Calculated properties

Q: What does PBEsol give for gamma-P3N5 (space group Imm2) (-1.2% uniaxial strain along [001])?
A: The strain energy per atom is 0.844 meV per atom and the uniaxial tensile stress (negative in compression) is -2.169 GPa.